DFT results

| formula | space group | system | theory | result |
|---|---|---|---|---|
| Ti4N3 | R-3m | - | OFR2 | density 5.25 g/cm³; states at Fermi level 0.55 per eV per atom |
| orthorhombic Si<sub>2</sub>ON<sub>2</sub> | Cmc2<sub>1</sub>, No. 36 | neutral vacancy on the N sublattice, N-rich conditions | r²SCANh | defect formation energy 6.04 eV |
| AlTaO4 | Pbcn | Ta vacancy | the study of a defect (r²SCAN, against HSE06's band edges) | defect's formation energy in mid-gap, under the growth that favours it 6.94 eV; defect's formation energy in mid-gap on its cheapest site, under the growth that favours it 6.94 eV |
| triclinic Mg<sub>3</sub>Ga<sub>2</sub>Se<sub>6</sub> | P1, No. 1 | - | HSE06 | calculated least direct gap 2.66 eV |